DFT results

formula; symmetry; functional; remark; formation energy referenced to the Cm phases of Mo4ReS9Te and W4ReS9Te [meV per atom]
Mo3WReS9Te; Cm; DFT (r2SCAN); doubtful: it includes the strain energy of another functional's geometry; -4.100